the gas-phase conversion of WO(OH)F3 to WO(OH)2F2 via protonolysis by H2O with release of HF was studied in transition-state theory with Eckart tunneling on CCSD(T)//ωB97X-D3(BJ) (remark: the same calculation in ωB97M-V missed its lab check on rates; its basis overbinds saddles with such heavy atoms, so the barrier is probably too low), where its log10(k_∞/cm³ molecule⁻¹ s⁻¹) at 100 °C equals -15.3, its log10(k_∞/cm³ molecule⁻¹ s⁻¹) at 200 °C equals -15.1, its log10(k_∞/cm³ molecule⁻¹ s⁻¹) at 300 °C equals -15.0 and its log10(k_∞/cm³ molecule⁻¹ s⁻¹) at 400 °C equals -14.9.
Within transition-state theory with Eckart tunneling on PBE0-D3(BJ)//ωB97X-D3(BJ), the gas-phase reaction Hf(CH3O)(MeCp)2(CH3) + SiH(NH2)3 → HfH(MeCp)2(CH3) + Si(NH2)3(OCH3) (second reactant: a molecular model of a hydride on nitride; surface modeled: silicon nitride) (remark: not checked against measurements; part of the path wasn't followed, so the barrier may be higher) is found to have a log10(k_∞/cm³ molecule⁻¹ s⁻¹) at 100 °C of -19.7, a log10(k_∞/cm³ molecule⁻¹ s⁻¹) at 200 °C of -19.1, a log10(k_∞/cm³ molecule⁻¹ s⁻¹) at 300 °C of -18.7 and a log10(k_∞/cm³ molecule⁻¹ s⁻¹) at 400 °C of -18.3.
Within transition-state theory with Eckart tunneling on PW6B95-D3(BJ)//ωB97X-D3(BJ), the gas-phase oxidative addition Ir(Me-amd)(CO)2 + H2O → IrH(Me-amd)(OH)(CO)2 (Me-amd: N,N'-dimethylacetamidinate) (remark: the same calculation in ωB97M-V missed its lab check on rates; may be far slower at low pressure) is found to have a log10(k_∞/cm³ molecule⁻¹ s⁻¹) at 100 °C of -36.1, a log10(k_∞/cm³ molecule⁻¹ s⁻¹) at 200 °C of -31.5, a log10(k_∞/cm³ molecule⁻¹ s⁻¹) at 300 °C of -28.3 and a log10(k_∞/cm³ molecule⁻¹ s⁻¹) at 400 °C of -26.1.
Within transition-state theory with Eckart tunneling on PW6B95-D3(BJ)//ωB97X-D3(BJ), the gas-phase ligand exchange Hf(N(CH3)2)3Cp + BH3 → HfH(N(CH3)2)2Cp + BH2N(CH3)2 (remark: not checked against measurements; in ωB97M-V at 300 °C it's limited by collisions, so only an upper bound; overstated, as the saddle lies below the reactants) is found to have a log10(k_∞/cm³ molecule⁻¹ s⁻¹) at 100 °C of -9.2, a log10(k_∞/cm³ molecule⁻¹ s⁻¹) at 200 °C of -9.2, a log10(k_∞/cm³ molecule⁻¹ s⁻¹) at 300 °C of -9.1 and a log10(k_∞/cm³ molecule⁻¹ s⁻¹) at 400 °C of -9.1.
the bimolecular gas-phase exchange GeCl(CH3)3 + Al(CH3)3 → Ge(CH3)4 + Al(CH3)2Cl was studied in transition-state theory with Eckart tunneling on ωB97M-V//ωB97X-D3(BJ) (remark: not checked against measurements), where its log10(k_∞/cm³ molecule⁻¹ s⁻¹) at 100 °C equals -24.5, its log10(k_∞/cm³ molecule⁻¹ s⁻¹) at 200 °C equals -22.5, its log10(k_∞/cm³ molecule⁻¹ s⁻¹) at 300 °C equals -21.2 and its log10(k_∞/cm³ molecule⁻¹ s⁻¹) at 400 °C equals -20.2.
gas-phase protolytic ligand exchange between NbCl5 and CH3C(O)OH forming Nb(CH3C(O)O)Cl4 and HCl was studied in transition-state theory with Eckart tunneling on CCSD(T)//ωB97X-D3(BJ) (remark: the same calculation in ωB97M-V missed its lab check on rates; overstated, as the saddle lies below the reactants; its basis overbinds saddles with such heavy atoms, so the barrier is probably too low), where its log10(k_∞/cm³ molecule⁻¹ s⁻¹) at 100 °C equals -13.3, its log10(k_∞/cm³ molecule⁻¹ s⁻¹) at 200 °C equals -13.4, its log10(k_∞/cm³ molecule⁻¹ s⁻¹) at 300 °C equals -13.4 and its log10(k_∞/cm³ molecule⁻¹ s⁻¹) at 400 °C equals -13.4.
Within transition-state theory with Eckart tunneling on r2SCAN-D4//ωB97X-D3(BJ), the gas-phase abstraction Si(CH3)3(N(CH3)2) + O → Si(CH3)3(N(CH2)(CH3)) + OH (remark: overstated, as the saddle lies below the reactants) is found to have a log10(k_∞/cm³ molecule⁻¹ s⁻¹) at 100 °C of -9.2, a log10(k_∞/cm³ molecule⁻¹ s⁻¹) at 200 °C of -9.2, a log10(k_∞/cm³ molecule⁻¹ s⁻¹) at 300 °C of -9.2 and a log10(k_∞/cm³ molecule⁻¹ s⁻¹) at 400 °C of -9.3.
the gas-phase protolysis TiF4 + CH3C(O)OH → Ti(CH3C(O)O)F3 + HF was studied in transition-state theory with Eckart tunneling on ωB97M-V//ωB97X-D3(BJ) (remark: this method missed its lab check on rates), where its log10(k_∞/cm³ molecule⁻¹ s⁻¹) at 100 °C equals -17.1, its log10(k_∞/cm³ molecule⁻¹ s⁻¹) at 200 °C equals -16.5, its log10(k_∞/cm³ molecule⁻¹ s⁻¹) at 300 °C equals -16.0 and its log10(k_∞/cm³ molecule⁻¹ s⁻¹) at 400 °C equals -15.7.